Relaxed structures from a DFT study of an ordered monolayer of the silanetriol C6H8O3Si (O-H* + R-Si(OH)3 → O-Si(OH)2R* + H2O, R = phenyl) on 4H-SiC(0001), with one OH on each top Si atom

They can include metastable forms, forms that only their symmetry keeps from distorting, and reference structures, such as a clean host or a free molecule. Many lattices were held, and may come from another functional. Learned potentials proposed many of the starting structures, and made any amorphous part.

A slab (40 C, 26 H, 11 O and 30 Si atoms), relaxed in rev-vdW-DF2 with the first 21 atoms held:
107
Lattice="-7.9889 -7.6873 0 2.663 -4.6124 0 0 0 36" pbc="T T F"
H -5.326 -9.224 1
H -2.663 -7.687 1
H -5.326 -6.15 1
H 0 -6.149 1
H -2.663 -4.612 1
H 0 -3.075 1
H 0 0 1
C -5.326 -9.225 2.098
C -2.663 -7.687 2.098
C -5.326 -6.15 2.098
C 0 -6.15 2.098
C -2.663 -4.612 2.098
C 0 -3.075 2.098
C 0 0 2.098
Si -4.438 -10.762 2.729
Si -4.438 -7.687 2.729
Si -1.775 -6.15 2.729
Si -4.438 -4.612 2.729
Si 0.888 -4.612 2.729
Si -1.775 -3.075 2.729
Si 0.888 -1.538 2.729
C -4.441 -10.762 4.63
C -4.442 -7.688 4.625
C -1.772 -6.153 4.622
C -4.439 -4.614 4.622
C 0.891 -4.61 4.625
C -1.773 -3.075 4.622
C 0.888 -1.535 4.627
Si -2.661 -4.616 5.25
Si -5.329 -9.224 5.268
Si -2.667 -7.69 5.252
Si -5.329 -6.149 5.261
Si 0.006 -6.148 5.257
Si 0.001 -3.072 5.258
Si 0.001 -0.001 5.269
C -2.67 -7.69 7.136
C 0.009 -6.146 7.148
C -2.66 -4.616 7.132
C 0.002 -3.072 7.147
C -5.332 -9.225 7.167
C -5.329 -6.147 7.153
C 0.002 -0.003 7.168
Si -3.554 -9.224 7.796
Si -6.212 -7.679 7.81
Si -0.891 -7.688 7.752
Si -3.55 -6.15 7.779
Si -0.885 -4.604 7.778
Si 1.767 -3.084 7.804
Si -0.878 -1.546 7.814
C -0.892 -7.685 9.621
C -3.554 -9.22 9.709
C -6.203 -7.671 9.722
C -3.544 -6.144 9.673
C -0.887 -4.601 9.672
C 1.762 -3.092 9.703
C -0.877 -1.555 9.739
Si -0.019 -6.151 10.246
Si -5.336 -9.241 10.282
Si -2.641 -7.676 10.285
Si -5.298 -6.128 10.331
Si -2.663 -4.59 10.256
Si -7.984 -7.693 10.358
Si 0.003 -3.103 10.387
O -2.41 -7.693 11.92
O -0.086 -6.131 11.89
O -2.58 -4.503 11.907
O -5.393 -9.38 11.956
O -5.185 -6.026 11.975
O -0.009 -0.138 12
O 0.141 -3.15 12.061
H -6.246 -9.786 12.25
H -3.343 -4.034 12.315
H -0.861 -5.728 12.362
H -4.953 -11.766 12.616
H -3.159 -7.721 12.583
H -4.801 -8.526 13.141
H -1.883 -1.947 13.053
Si -5.085 -6.332 13.581
O -4.36 -7.815 13.708
Si -0.319 -3.359 13.668
O -1.478 -2.244 13.934
O -4.024 -11.016 13.994
O -0.863 -4.88 14.025
H -1.812 -7.879 14.144
H -0.182 -5.507 14.355
H -7.02 -8.582 14.623
C -4.164 -5.304 14.84
H -4.323 -10.682 14.861
C -1.418 -8.518 14.933
C 1.006 -3.03 14.952
C -6.628 -9.392 15.241
H 1.271 -5.093 15.614
C 1.5 -4.041 15.802
H -3.634 -7.149 15.854
C -3.624 -6.059 15.905
C -0.823 -7.904 16.037
H -0.771 -6.815 16.078
C -5.788 -9.079 16.312
H -5.52 -8.039 16.506
C -5.663 -11.42 16.885
C -3.045 -5.445 17.015
C -5.299 -10.093 17.138
C -2.974 -4.054 17.085
H -5.288 -12.225 17.522
H -2.632 -6.062 17.818
H -2.511 -3.564 17.946
H -4.64 -9.851 17.975
